Relaxed structures from a DFT study of the reaction H2O* + O* → 2 OH* on Si-terminated TaSi2(10-12) precovered with 11.8 O per nm²

They can include metastable forms and reference structures, such as a clean host or a free molecule. Learned potentials proposed many of the starting structures, and made any amorphous part.

A slab (O18Si60Ta27), relaxed in rev-vdW-DF2 with the first 45 atoms held:
105
Lattice="14.3049 0 0 -4.6427 10.6756 0 0 0 22.5" pbc="T T F"
Si 10.787 1.638 6
Si 6.519 2.264 6.038
Si -0.298 5.197 6
Si 9.74 5.822 6.038
Si 2.923 8.755 6
Si -1.344 9.381 6.038
Si 13.721 0.529 6.488
Si 2.636 4.087 6.488
Si 5.857 7.646 6.488
Ta 8.317 0.564 6.88
Si 4.068 1.101 6.86
Ta 11.538 4.123 6.88
Si 7.289 4.66 6.86
Ta 0.454 7.681 6.88
Si 10.509 8.218 6.86
Ta 0.257 3.004 7.31
Ta 3.478 6.563 7.31
Ta 6.698 10.121 7.31
Ta 1.67 0.107 7.74
Ta 4.891 3.665 7.74
Ta 8.112 7.224 7.74
Si 9.069 3.049 7.759
Si -2.015 6.607 7.759
Si 1.205 10.166 7.759
Si 12.182 1.921 8.132
Si 1.098 5.48 8.132
Si 4.319 9.038 8.132
Si 6.761 2.045 8.581
Si 2.493 2.671 8.62
Si 9.981 5.604 8.581
Si 5.714 6.229 8.62
Si -1.103 9.162 8.581
Si 8.935 9.788 8.62
Si 9.695 0.936 9.069
Si -1.389 4.494 9.069
Si 1.831 8.053 9.069
Si 0.042 1.508 9.442
Si 3.263 5.067 9.442
Si 6.483 8.625 9.442
Ta 4.291 0.971 9.461
Ta 7.512 4.53 9.461
Ta 10.733 8.088 9.461
Ta 10.536 3.411 9.891
Ta -0.548 6.97 9.891
Ta 2.672 10.528 9.891
Ta 11.924 0.516 10.321
Si 5.025 3.438 10.297
Si 8.275 7.012 10.305
Si -2.859 10.55 10.283
Ta 0.838 4.073 10.362
Ta 4.079 7.623 10.382
Si 8.208 2.32 10.73
Si 11.442 5.871 10.71
Si 0.338 9.427 10.675
Si 2.726 2.494 11.22
Si 5.979 6.045 11.215
Si 1.659 6.605 11.226
Si 9.152 9.585 11.227
Si 4.92 10.211 11.19
Si 12.752 3.005 11.361
Si 5.665 1.272 11.612
Si -2.126 8.447 11.575
Si 8.909 4.802 11.658
Ta 0.284 1.278 12.015
Ta 3.523 4.913 12.003
Si -0.761 5.6 12.049
Ta 6.796 8.549 11.974
Si 10.266 1.954 12.107
Si 2.49 9.057 12.127
Ta 3.291 0.226 12.294
Ta 6.503 3.758 12.335
Ta 9.831 7.318 12.378
Ta 0.076 8.076 12.845
Ta 7.824 0.939 12.953
Ta 11.135 4.586 12.981
Si 4.404 7.605 13.194
O 1.525 0.112 13.388
O 8.01 7.344 13.362
O 4.752 3.697 13.491
Si 1.744 3.785 13.737
Si 6.941 6.098 13.741
Si 5.045 9.92 13.657
O 6.799 9.983 13.702
Si 3.679 2.43 13.754
O 0.457 2.7 13.841
O 3.268 6.415 13.775
Si 12.831 0.265 13.888
Si 13.06 2.823 13.898
O 11.084 6.455 13.913
O 7.546 2.768 14.043
Si 1.581 6.487 14.025
Si -3.883 9.403 14.001
Si 0.642 10.35 14.056
Si 8.478 4.096 14.206
O 5.602 6.912 14.192
Si -1.985 7.573 14.214
O 4.128 0.942 14.447
O -1.705 4.263 14.425
O 6.709 0.322 14.52
O 10.007 3.961 14.595
O 12.441 1.597 14.804
O 1.359 5.018 14.787
O 9.134 9.973 14.844
O 7.694 5.31 15.002
O -2.786 8.742 15.069
